DFT results

When Ti2SiGe in Pmmm is calculated with GGA-PBE, the formation energy is -0.48 eV/atom.